Computed values

compound; symmetry; method; energy relative to the P3m1 structure [meV/atom]
2H-SiC; P63mc; SevenNet-l3i5 (machine-learned potential); 1.38